Simulation summary

With hybrid DFT (HSE06), we obtain for Mg₅Ag₃ (Cmmm, #65) a heat of formation of -0.16 eV atom⁻¹.

Calculations on Cs₃KAu₂P₂ (Pm, #6) with hybrid DFT (HSE06) yield a heat of formation of -0.47 eV atom⁻¹.

With DFT (r2SCAN), we obtain for BaPb₅Sr₂Ta₄O₁₈ (P6̄, #174) a heat of formation of -2.55 eV atom⁻¹.

With MACE-MPA-0 (machine-learned potential), we obtain for LuCuO₂ (R3̄m, #166) a heat of formation of -2.60 eV atom⁻¹.

With SevenNet-l3i5 (machine-learned potential), we obtain for Rb₂SrO₂ (P3̄m1, #164) a heat of formation of -1.63 eV atom⁻¹.

With optB88-vdW, we obtain for HfNi6Sn (P4/mmm) a heat of formation of -0.32 eV atom⁻¹.

With hybrid DFT (HSE06), we obtain for Zr2PdGa (P4/mmm) (remark: doubtful: it includes the strain energy of another functional's geometry) a heat of formation of -0.64 eV atom⁻¹.

Calculations on Ti₃SbGa₂N₂ (P3m1, #156) with DFT (LDA) (remark: doubtful: it includes the strain energy of another functional's geometry) yield a heat of formation of -0.95 eV atom⁻¹.

Calculations on Ti₂Ru₃Sn (P3̄m1, #164) with r2SCAN-L (remark: doubtful: it includes the strain energy of another functional's geometry) yield a heat of formation of -0.65 eV atom⁻¹.

Calculations on TiNb₂ (P6₃/mmc, #194) with DFT-PBEsol yield a heat of formation of 0.13 eV atom⁻¹.

With DFT (LDA), we obtain for K₂SnWO₆ (Fm3̄m, #225) a heat of formation of -2.35 eV atom⁻¹.

Calculations on zircon-type LuVO₄ (I4₁/amd, #141) with DFT (r2SCAN) yield a heat of formation of -3.25 eV atom⁻¹.